Calculated properties

[DFT (r2SCAN)] Cd2Al [Immm]: volume = 20.2 Å³/atom
[vdW-DF] PbZrSi2O7 [C2]: effective mass of electrons = 1.20 m_e
[DFT (r2SCAN)] HfTi5Ge4 [P4/m]: ΔEf = -0.70 eV per atom
[r²SCAN+rVV10] VMoCu14 [Imm2] (remark: doubtful: it includes the strain energy of another functional's geometry): ΔEf = 0.18 eV per atom